IrPd3 (space group Pm-3m) / GGA-PBE / K0: 211 GPa
InTe (space group P-6m2), sheet, 1 layer / HSE06@PBE / EA: 3.58 eV